formula & symmetry & case & method & remark & result \\
\hline
ZnGaInO4 & P2/m & complex formed by lithium on the zinc site and nitrogen on the oxygen site, with an ordered cation distribution, O site with local environment 2 Ga + 2 Zn, mean neighbour distance 1.99 Å, net spin moment 1 μB when the charge is +3 and 2 μB when it is +2, in a metastable geometry when it is +2 & HSE06 & one charge is never the lowest (negative U) & transition level above valence band (+3/+2) 2.44 eV; transition level below conduction band (+3/+2) 0.58 eV \\
hexagonal La2O3 & P-3m1 & Ge on La's site next to Zr on La's site, in its lowest form at each charge & r2SCAN & not checked against measurements & lowest principal value of the elastic dipole (positive if it expands the crystal) (charge +2, Fermi level at the valence band top) -20.2 eV; middle principal value of the elastic dipole (positive if it expands the crystal) (charge +2, Fermi level at the valence band top) -16.6 eV; highest principal value of the elastic dipole (positive if it expands the crystal) (charge +2, Fermi level at the valence band top) 4.8 eV \\
α-Al2O3 & - & cobalt on the aluminum site, charge -2, spin 1, about C3 symmetry, nucleus: O with 3 Al at 1.78 to 1.90 Å and 1 Co at 2.18 Å, 2.18 Å from the atom with the most spin, mean of 3 alike & HSE06 & - & net p spin on the atom (in its PAW sphere) 0.017 electrons \\
(110)-oriented ZnF2 surface & - & ligand transfer F* + Hacac → acac* + HF, which hands acac to a top Zn atom (originally bonded to 5 F), cell area 1.65 nm² & RPBE//r²SCAN+rVV10 & not checked against measurements; the product has a lower form & reaction energy (from the separated reactants to the separated products) 0.98 eV; desorption energy of the gaseous product 0.23 eV \\
conversion of HCl and Ge(OH)(SiH3)3 to H2O and GeCl(SiH3)3 in an aqueous medium & - & undissociated solutes at 1 mol L⁻¹ in pure water, no explicit solvent molecules & LC-ωPBE-D3(BJ)/SMD//B3LYP-D4 & checked against only a few measurements & Gibbs energy of reaction at 25 °C -60.7 kJ/mol \\
wurtzite AlN & P63mc & Sc on Al's site next to a vacancy of N, charge -2, spin 1/2, about C1 symmetry, nucleus: Al with 3 N at 1.95 to 1.98 Å, 2.77 Å from the atom with the most spin & HSE06 & - & quadrupole coupling eQVzz/h of ²⁷Al -5.66 MHz; field-gradient asymmetry η 0.54; net spin on the atom (in its Voronoi cell) 0.171 electrons; net s spin on the atom (in its PAW sphere) 0.036 electrons; net p spin on the atom (in its PAW sphere) 0.038 electrons; net d spin on the atom (in its PAW sphere) 0.004 electrons \\
interstitial Si near the interface of HfO2/SiO2 on Si(001) & - & 2.6 Å into the amorphous SiO2 from interface 1, the upper (001) face of Si against SiO2, bonded to 2 O at charge +2, bonded to 1 O + 2 Si at charge -2 & r2SCAN & one site in one model; one charge is only metastable; includes a wider rearrangement of the stack; the defect moves or rebonds away from this site; its depth differs with its charge; the same calculation in HSE06 missed its lab check & transition level above valence band of Si (+2/0) -0.63 eV \\
cubic BAs & - & tantalum interstitial defect, lowest-energy state along the hop path & r2SCAN & a rival form or path lies close; not checked against measurements & lowest principal value of the elastic dipole (positive if it expands the crystal) (charge 0) 12.9 eV; middle principal value of the elastic dipole (positive if it expands the crystal) (charge 0) 12.9 eV; highest principal value of the elastic dipole (positive if it expands the crystal) (charge 0) 36.3 eV \\
amorphous Ga-Zn oxide (Ga:Zn = 2:1) & - & Ga atom (with a share of the trapped electrons; neighbours O at 1.93, 1.94 and 1.96 Å; nearest metal Ga at 2.58 Å; 3.93 Å from the defect) at interstitial H (charge -1; as a hydroxyl; nearest metals Ga at 2.5 Å, Zn at 2.5 Å, Zn at 2.5 Å, Ga at 3.0 Å and Ga at 3.0 Å) & r2SCAN & a learned potential made the glass; metals trap two of the electrons; includes a lasting rearrangement of the glass & gain of s electrons in the atom's sphere (relative to the same atom without the defect) 0.13 \\
a shorted capacitor of polar (Pca21) ZrO2 (001) between Ti-ended TiN(111) electrodes & - & 8 cation planes thick, rock-salt TiN strained to fit the film, abrupt single-domain model, polarization counted from cubic fluorite, with 1/2 O added and 1/2 H added for each outermost cation at its top interface, polarized toward the top interface, at the interface that the polarization points away from & r²SCAN+rVV10 & not checked against measurements & distance from the film's outermost cations to the electrode's first plane 2.79 Å; buckling of the electrode's first plane 0.17 Å; Bader charge of the nearer half of the electrode 6.01 e/nm²; mean Bader charge of the film's outermost O -1.41 e; greatest height of the film's O beyond its outermost cations 1.67 Å \\
amorphous oxide of Ga and Zn in the atomic ratio 1:1 & - & Zn atom (neighbours O at 1.92, 1.95, 2.02 and 2.11 Å; nearest metal Ga at 2.83 Å; 3.29 Å from the defect) at an O vacancy (charge +2; the missing O was bonded to 3 Ga; nearest metals Ga at 1.8 Å, Ga at 1.8 Å, Ga at 2.3 Å, Zn at 3.3 Å and Zn at 3.4 Å) & HSE06 ΔSCF on r²SCAN geometries & not checked against measurements; a learned potential made the glass; includes a lasting rearrangement of the glass; without the cell's charged background, about 0.2 eV higher per unit of positive charge & core-level Zn 2p binding-energy shift (relative to its element's mean in the defect-free film) 0.51 eV \\
hydrolytic Si–N scission by the acid H3O⁺(aq) in a Si(OH)3-NHSiH3 cluster representing silicon nitride & - & 6 additional explicit water molecules, 1 M etchant, associative mechanism & r²SCAN-D4/SMD//B3LYP-D4 & this method missed its lab check & Gibbs energy of the reactant complex relative to the separated reactants (25 °C) 10.1 kJ/mol; Gibbs energy of the first transition state relative to the separated reactants (Si-O forms, 25 °C) 35.2 kJ/mol; Gibbs energy of the intermediate relative to the separated reactants (adduct, 25 °C) 13.9 kJ/mol; Gibbs energy of the second transition state relative to the separated reactants (Si-N breaks and H transfer, 25 °C) 26.9 kJ/mol; Gibbs energy of the product complex relative to the separated reactants (25 °C) -44.4 kJ/mol \\
cubic ZnS (F-43m) doped with In on 1.56% of the Zn sites (4.0×10²⁰ cm⁻³) & - & neutral dopants in a periodic supercell, undoped r2SCAN lattice parameters & r2SCAN & not checked against measurements & mean linear lattice strain if the cell were freed 0.243 %; linear lattice strain per dopant density 6.08 Å³; theoretical change in the band gap from the dopants' lattice strain alone -0.034 eV \\
pristine Ir(111) slab & - & band of the skeletal bend at CH bonded to two C and Ir (mixed with the skeletal bend at Ir bonded to two C and 9 Ir; bend of CH bonded to two C and Ir; the highest in wavenumber of 3 such; 2 modes per cell) at the reacting site before the step C5H5* + H* → CpH (earlier: CpH dissociates at a bond to H), simulation cell of 1.0 nm² & PBEsol & not checked against measurements & infrared intensity (per cell, field normal to the surface) 0.6 km/mol \\
amorphous oxide of In and Ga in the atomic ratio 1:5 & - & O atom (bonded to 1 In and 1 Ga; 3.58 Å from the defect) at an O vacancy with one H 2.9 Å away (charge -1; as H on metal; the missing O was bonded to 4 Ga; the metals nearest to the vacant site are Ga at 1.4 Å, Ga at 1.5 Å, Ga at 2.4 Å, Ga at 3.5 Å and Ga at 3.8 Å) & r2SCAN & such values missed their lab check; a learned potential made the glass; metals trap two of the electrons, and in HSE06 such forms are almost never as stable as charge +1 & quadrupole coupling C_Q of ¹⁷O 5.03 MHz; field-gradient asymmetry η 0.56 \\
OH-terminated α-cristobalite SiO2(101) with 4.9 single Si-OH groups per nm² & - & band of the bend of OH bonded to Hf and Si (mixed with the Si-O stretch of OH bonded to Si; bend of OH bonded to Si; the higher in wavenumber of 2 such; 2 modes per cell) at the reacting site before the step Hf-O-H* + TiCl4 → Hf-O-TiCl3* + HCl (earlier: HfCl4 binds at O-H and loses Cl as HCl, then H2O replaces the grafted group's Cl with OH, releasing HCl (three times)), simulation cell of 1.6 nm² & PBEsol & such values missed their lab check in r2SCAN+rVV10 & harmonic wavenumber (intensity-weighted mean) 972 cm-1 \\
amorphous In-Ga-Zn oxide (In:Ga:Zn = 1:3:2) & - & O atom (bonded to 1 In, 1 Ga and 1 Zn; 3.42 Å from the defect) at interstitial H (charge +1; as a hydroxyl; nearest metals Ga at 2.4 Å, In at 2.6 Å, Ga at 2.7 Å, Zn at 2.9 Å and Ga at 3.2 Å) & LAK on r²SCAN geometries & such values missed their lab check; a learned potential made the glass & quadrupole coupling C_Q of ¹⁷O 4.98 MHz \\
protolytic elimination of CH4 from SnH3(CH3) + H2 to form SnH4 in the gas phase & - & - & PBE0-D3(BJ)//ωB97X-D3(BJ) & the same calculation in ωB97M-V missed its lab check on activation energies & activation enthalpy at 298 K (from separated reactants, singlet path) 270.8 kJ/mol \\
HF2⁻ attack cleaving the Si–O bond of Si(CH3)2–O in the cyclic cluster Si(CH3)2O(SiH2O)2 modelling a low-k organosilicate, in aqueous solution & - & 3 additional explicit water molecules, 1 M etchant, associative mechanism & LC-ωPBE-D3(BJ)/SMD//B3LYP-D4 & this method missed its lab check & Gibbs energy barrier at 25 °C (largest rise from the reactants or any minimum reached first) 94.0 kJ/mol; log10 of the Eyring rate per bond in s⁻¹ (25 °C, 1 mol/L of etchant) -3.7 \\
aqueous species Sn(HPO4)(OH)3(H2O)2⁻ & - & octahedral, singlet, ligand bound by 1 phosphoryl O, protonated at phosphoryl O; ligand, in any protonation state: phosphate & B3LYP-D4/C-PCM with 12 explicit outer waters & - & mean bond length from Sn to the ligand's phosphoryl O 2.063 Å; mean bond length from Sn to hydroxide 2.039 Å; mean bond length from Sn to water 2.195 Å; number of hydrogen bonds donated to the outer waters 5; number of hydrogen bonds accepted from the outer waters 8 \\
Mn substituting for Ni at the (111) twin boundary in MnP-type NiSi & - & 0.88 solute atoms per nm² & r²SCAN + Landauer transport & this method missed its lab check on pure metals' clean boundaries; what a magnetic solute adds depends strongly on the functional; may not be converged & specific resistance of one spin channel alone (spin up) 3.13 fΩ m²; specific resistance of one spin channel alone (spin down) 3.36 fΩ m² \\
O vacancy close to the GaN(0001)/Al2SiO5 interface & - & 0.8 Å into the amorphous Al2SiO5 from interface 1, the Ga face, (0001), of GaN against Al2SiO5, total charge 0, reaction: the O vacancy + H2 → 2 H on its cations & HSE06 + transition-state theory with a kT/h prefactor & one path at one site in one model; the reactants have a lower arrangement; not checked against measurements & log10 of the zero-point-corrected forward rate per second (at 125 °C) 8.9; log10 of the zero-point-corrected forward rate per second (at 400 °C) 10.7 \\
zinc-blende GaAs & F-43m & lithium interstitial defect, q = +1 & HSE06 (partly with r²SCAN force constants) + T-matrix & not checked against measurements; the defect's scattering is probably a little low; a charged defect's resonance can depend on the cell's size & lowest resonant phonon-scattering frequency (sharp or broad, from the scattering phase shifts) 3.6 THz \\
gas-phase protolysis TaH2(NH2)Cp2 + NH3 → TaH(NH2)2Cp2 + H2 & - & - & ωB97M-V//ωB97X-D3(BJ) & this method missed its lab check on transition metals' reaction enthalpies & reaction enthalpy at 298 K 17.5 kJ/mol; Gibbs energy of reaction at 100 °C and 1 bar 29.0 kJ/mol; Gibbs energy of reaction at 200 °C and 1 bar 31.4 kJ/mol; Gibbs energy of reaction at 300 °C and 1 bar 33.5 kJ/mol; Gibbs energy of reaction at 400 °C and 1 bar 35.2 kJ/mol \\